According to DFT (r2SCAN), monoclinic Y2Ni2Si in C2/c has an optical dielectric constant (real part, 633 nm) of -2.7 and an absorptive part ε_2 of the complex permittivity for 633 nm light of 18.

At the r2SCAN with spin–orbit coupling level, monoclinic K3Mg2SbO6 in C2/m shows a spin splitting ΔE_VB of 0.00 meV, a spin-splitting parameter α of the valence band of 0.00 eV Å, a conduction-band spin splitting Δ_c of 0.00 meV and a spin-splitting strength α in the conduction band of 0.00 eV Å.

At the DFT (r2SCAN) level, Ta4Cr2C3P3 in C2/c shows a nearest-neighbour Cr–C distance of 2.17 angstrom, a nearest-neighbour Ta–C distance of 2.17 angstrom and a nearest-neighbour Cr–P distance of 2.41 angstrom.

At the r2SCAN with spin–orbit coupling level, monoclinic K4U3O8(AsO4)2 in P21/c shows a spin splitting ΔE_VB of 0.00 meV, a spin-splitting parameter α of the valence band of 0.00 eV Å, a conduction-band spin splitting Δ_c of 0.00 meV and a spin-splitting strength α in the conduction band of 0.00 eV Å.